{"compound": "monoclinic SrSc2SiO6", "space_group": "C2/c, no. 15", "method": "r2SCAN meta-GGA", "formation energy [eV per atom]": -3.45}
{"compound": "cubic Zr2GeN4", "space_group": "Fd-3m, no. 227", "method": "r2SCAN meta-GGA", "formation energy [eV per atom]": -1.08}
{"compound": "tetragonal SnSi2O5", "space_group": "I41/amd, no. 141", "method": "r²SCAN+rVV10", "formation energy [eV per atom]": -2.35}
{"compound": "tetragonal Mn2ZnAs2", "space_group": "P42/nmc, no. 137", "method": "r2SCAN meta-GGA", "formation energy [eV per atom]": -0.35}
{"compound": "monoclinic ScGe3N5", "space_group": "P21, no. 4", "method": "r2SCAN meta-GGA", "formation energy [eV per atom]": -0.48}
{"compound": "Sn(OH)Br", "space_group": "P-421c", "system": "no spin", "method": "r²SCAN+rVV10", "formation energy [eV per atom]": -1.08}
{"compound": "Sc2O3", "space_group": "R-3", "method": "r2SCAN meta-GGA", "formation energy [eV per atom]": -3.83, "expt.": "Sc2O3 (Ia-3): formation enthalpy = -1908.7 kJ/mol (298 K)"}
{"compound": "monoclinic Cu2SnTaTe5", "space_group": "P2, no. 3", "method": "r²SCAN+rVV10", "formation energy [eV per atom]": -0.25}